Simulation summary

baddeleyite-type HfO₂, defect pair of Mg replacing Hf and Zr replacing Hf, charge -2, atom: O with 1 Zr at 1.99 Å, 1 Hf at 2.07 Å and 1 Mg at 2.07 Å, 2.0 Å from the defect | PBEsol ΔSCF on r2SCAN geometries (remark: such values missed their lab check) | oxygen 1s core-electron binding energy minus its value at the same site in the defect-free lattice -0.91 eV | O 1s BE shift referenced to the mean over O sites in the pristine host -1.14 eV